Computed values

compound	system	theory	remark	result
bare Mo(110) surface	reaction butanal → C4H7O* + H* (by C-H scission), surface cell area 1.12 nm²	rev-vdW-DF2//r2SCAN+rVV10	not checked against measurements	final-state energy with products adsorbed, relative to reactants at infinite separation -2.55 eV
amorphous Al2O3 surface with an OH density of 7.2 nm⁻²	reaction Ru(tmm)(CO)3 → Ru(tmm)(CO)2* + CO (Ru(tmm)(CO)3 = tricarbonyl(trimethylenemethane)ruthenium) at a full inhibitor layer of acetylacetone (enol) (bound by Hacac + OH* → C5H7O2* + H2O; 3.6 per nm²), less one molecule per cell,, surface cell area 1.11 nm²	HSE06-D3(BJ)//r2SCAN+rVV10	not checked against measurements; one patch of a glass that a learned potential made; the slab has a lower form	final-state energy with products adsorbed, relative to reactants at infinite separation 1.56 eV; overall energy change of reaction from isolated reactants to isolated products 1.60 eV
splitting of chemisorbed CH3CH(CH3)CH3 into adsorbed CH3CH(CH2)CH3 and a hydrogen adatom on Al-terminated Al3Ta(110)	-	r2SCAN+rVV10//rev-vdW-DF2	not checked against measurements	reaction energy for separately adsorbed reactants and products 0.68 eV
clean GaN(10-10)	reaction Mg(C5H5)2(g) → MgC5H5* + C5H5* (dissociative adsorption; MgC5H5 goes to the N atom and C5H5 to the Ga atom) at two bonded surface atoms (bare Ga and bare N), 1.32 nm² cell	HSE06-D3(BJ)//r2SCAN+rVV10	not checked against measurements	reaction energy ΔE, separated reactants → product, at the most favorable site found -1.44 eV
Ge(100)-(2×1), with one H on each dimer atom	reaction Ge-H* + PH3 → Ge-PH2* + H2, 1.28 nm² cell	ωB97M-V//r2SCAN+rVV10	not checked against measurements	final-state energy with products adsorbed, relative to reactants at infinite separation -0.29 eV; overall energy change of reaction from isolated reactants to isolated products -0.25 eV; gaseous product desorption energy 0.04 eV
the reaction Mo(NH3)F2* → Mo(NH2)F2* + H* on Mo/N-terminated β-Mo2N(001)	-	rev-vdW-DF2	this method puts whole depositions too far uphill	reaction energy for separately adsorbed reactants and products -0.58 eV
Si(111) with a full layer of F, one on each top Si atom	etch step (*Si)2SiF2 → the surface without it + SiF2(g) (SiF2 leaving; once the site has reacted with 1 F2), 1.15 nm² supercell	RPBE//r2SCAN+rVV10	not checked against measurements; an adsorbed atom starts beneath the surface; other bonds change too	ΔE_rxn before desorption of the products 1.61 eV
dissociation of adsorbed Ti(NH)I3 into adsorbed Ti(NH)I2 and I on the N/Ti-terminated TiN(100) surface	-	optB88-vdW//rev-vdW-DF2	this method puts whole depositions too far uphill	reaction energy for separately adsorbed reactants and products 0.32 eV
amorphous SiO2 surface with an OH density of 4.1 nm⁻²	reaction Mo(cht)(CO)3 → Mo(cht)(CO)2* + CO (Mo(cht)(CO)3 = tricarbonyl(cycloheptatriene)molybdenum) at a full inhibitor layer of acetic acid (bound by AcOH + OH* → C2H3O2* + H2O; 3.4 per nm²), surface cell area 1.45 nm²	r2SCAN+rVV10	not checked against measurements; a spectator ligand has slipped on or left its metal; one patch of a glass that a learned potential made; the separated products may be too high; the slab has a lower form	overall energy change of reaction from isolated reactants to isolated products 1.75 eV
HfSiO4 glass	reaction Hf-O + NH3 → Hf-NH2 + H-O of one molecule with one Hf-O bond, single reaction site picked for a low TS: breaking bond 1.93 Å, first shell of attacked Hf 6 O, first shell of leaving O 2 Hf, angle at leaving atom 144°	rev-vdW-DF2 on r2SCAN+rVV10 geometries	the same calculation in r2SCAN+rVV10 missed its lab check on reaction energies; a learned potential made the glass; other bonds change too; the search is unsure in glasses with a metal; the attacked bond doesn't fully break	reaction energy ΔE referenced to the isolated molecule and the bare glass, negative if favorable -0.71 eV
the reaction Ru(cymene)(chd)* → Ru(cyclo[C(C(CH3)2)CHCHC(CH3)CHCH])(chd)* + H* on Ru(10-11)	chd: 1,3-cyclohexadiene, cymene: p-cymene	optB88-vdW//rev-vdW-DF2	this method puts whole depositions too far uphill	reaction energy for separately adsorbed reactants and products -2.80 eV
(0001) surface of titanium carrying 0.8 F per nm² on the terrace	etch step *TiF2 + *F → TiF3(g) (the Ti is an adatom, and takes F from the terrace), 1.19 nm² supercell	r2SCAN+rVV10	not checked against measurements; r2SCAN+rVV10's magnetism here may be an artefact; the open-shell product is less sure	ΔE to the separated products 4.21 eV; energy change on desorption of the gaseous product 3.68 eV
bare Co(0001) surface	reaction [C2H3O2]* + Ru(tmm)(CO)3 → [C2H3O2]Ru(tmm)(CO)2* + CO (Ru(tmm)(CO)3 = tricarbonyl(trimethylenemethane)ruthenium) at a full inhibitor layer of acetic acid (bound by AcOH → C2H3O2* + ½ H2; 6.8 per nm²), surface cell area 1.47 nm²	rev-vdW-DF2//r2SCAN+rVV10	not checked against measurements; the separated products may be too high	overall energy change of reaction from isolated reactants to isolated products 1.08 eV
adsorbate-free Si(001)-(2×1)	reaction Sb (adatom) + Si (top layer) → Sb (top layer) + Si (adatom) (an adatom's exchange into the top layer), 2.36 nm² supercell	RPBE//r2SCAN+rVV10	not checked against measurements; a bare dimer is flat rather than buckled in some state	reaction energy to the product, at the best site found -0.10 eV
dissociation of SiI2N(C(CH3)(NCH3))(CH3)* into Me-amd* and SiI2* on Ni/Si-terminated NiSi(111)	Me-amd: N,N'-dimethylacetamidinate	RPBE//rev-vdW-DF2	not checked against measurements; the surface itself rearranges; a bond is so stretched that an adsorbate may be little more than its pieces	reaction energy for separately adsorbed reactants and products -0.79 eV
Al(CH3)2(a) + RhCl(CO)2(a) → Al(CH3)2Cl(a) + Rh(CO)2(a) on a Rh(111) surface	-	rev-vdW-DF2	this method puts whole depositions too far uphill	reaction energy for separately adsorbed reactants and products 0.04 eV